DFT results

Task: estimate the OFR2 result for TaSe3 (space group P21/m) (remark: doubtful: it includes the strain energy of another functional's geometry).
Answer: energy of formation -0.73 eV/atom

Task: estimate the SevenNet-0 (machine-learned potential) result for the (100) surface of U2Pt2In (space group P42/mnm) (14.8 Å film).
Answer: surface energy 1.24 J/m2

Task: estimate the DFT (PBEsol) result for a substitutional indium impurity at the gallium site (In_Ga) (site 1 of 4) in Al4Ga4NP7 (space group P1) (1-in-8 replacement) (remark: doubtful: it relaxed to a cell whose proportions differ from the given one's by over 8%).
Answer: substitution energy 0.65 eV

Task: estimate the DFT (r2SCAN) result for a film with its surfaces parallel to the (001) planes of Mo2V6Nb (≈9-Å-thick layer with the outermost V substituted by Ta, indices in the ordered crystal's lattice basis).
Answer: density of states within about 0.2 eV of the Fermi level 1.266 states/eV per atom

Task: estimate the HSE06+D3(BJ) result for a sheet of La2PbI2 (space group P-3m1) (1 layer).
Answer: calculated smallest direct gap 0.812 eV and hole mass (harmonic mean over directions) 0.433 m_e

Q: What does WC give for Li5Ni7 (space group Pmm2)?
A: The net moment is 0.18 μB/atom.

Task: estimate the DFT (r2SCAN) result for the (110) surface of NiTaHf2 (space group P4/mmm) (8.8 Å thin film).
Answer: mean distance to the nearest neighbour 2.627 Å, distance between the film's outermost nuclei 6.696 Å and shortest distance between two atoms 2.526 Å

Q: What does DFT (PBEsol) give for Al4Cr2Zr (space group I4/mmm)?
A: The elastic constant C33 is 330.4 GPa, the elastic constant C44 is 72.39 GPa, the Poisson's ratio (Hill average) is 0.251, the longitudinal speed of sound in a polycrystal is 7.355 km/s, the transverse speed of sound in a polycrystal is 4.239 km/s and the elastic Debye temperature is 571.9 K.